Computed values

At the PBEsol on HSE06 geometries level, Sc at the Si position neighboring a C-on-Si antisite defect in 4H-silicon carbide (4H polytype, charge 0, spin 1/2, on the hexagonal site of Si and the quasi-cubic site of Si, about Cs symmetry, nucleus: Sc with 4 C at 2.10 to 2.23 Å, part of the defect, 3.0 Å from the atom with the most spin) (remark: transition-metal guests' couplings missed their lab check) shows an a_iso(⁴⁵Sc) of -0.32 MHz and a ⁴⁵Sc dipolar hyperfine coupling constant T (A∥ = a_iso + 2T) of 1.69 MHz.